Computed values

| crystal | space group | functional | result |
|---|---|---|---|
| monoclinic Gd2O3 | C2/m | r2SCAN | largest spin moment on one atom 6.754 μB |
| Pb4SSe4Sn | I4/m | HSE06 | lattice constant a 9.643 Å; lattice constant c 6.111 Å; density 7.572 g/cm³; mean distance to the nearest neighbour 2.990 Å; shortest distance between two atoms 2.979 Å |